According to a mean-field microkinetic model on RPBE//rev-vdW-DF2 (worse than guessing on published processes), thermal Rh ALD on Rh(111) (Rh(Me-amd)(CO)2 + H2O2) (doses: 10 Pa for 2 s then 100 Pa for 10 s, with 5 s purges, Me-amd: N,N'-dimethylacetamidinate) (remark: this model missed its lab check; depends on steps whose barriers are unknown; the model has no sink for the precursor's carbon, so any that stays limits growth; unlimited, CVD-like growth from an endless supply of gas, with solid C favoured) has a net Rh growth per cycle (300 °C) of 33 atoms/nm² and a net Rh growth per cycle (400 °C) of 35 atoms/nm².

According to a mean-field microkinetic model on RPBE//rev-vdW-DF2 (worse than guessing on published processes), thermal ALD of RhSi on Si-terminated MnP-type RhSi(011) (axes b < a < c) from Rh(acac)(CO)2, then SiH2I2 (doses: 10 Pa for 2 s then 100 Pa for 10 s, with 5 s purges, acac: acetylacetonate) (remark: this model missed its lab check; growth from the precursor alone may be false; the precursor already loosens a ligand as it lands; the model has no sink for the precursor's carbon, so any that stays limits growth; some by-products' volatility is assumed; no growth of RhSi, with solid SiO2 favoured; that may be false, as this functional puts deposition too far uphill; not yet steady) has a net Rh growth per cycle (200 °C) of 0.00 atoms/nm², a net Si growth per cycle (200 °C) of 0.010 atoms/nm², a net Rh growth per cycle (300 °C) of 0.15 atoms/nm² and a net Si growth per cycle (300 °C) of 0.15 atoms/nm².